CaMgIn (P4/nmm), at 4 GPa | r2SCAN+SOC | electronic DOS in a window of about ±0.2 eV centered on the Fermi energy: 0.364 states/eV per atom
rhombohedral BeHg3TeS3 (R3m, no. 160) | r2SCAN | directionally averaged hole effective mass (harmonic mean): 0.860 m_0 | max. Γ phonon freq. (computed cell): 507.0 1/cm | enthalpy of mixing ΔH_mix from the P-43m end members BeHg3Te4 and BeHg3S4: 19.20 meV atom⁻¹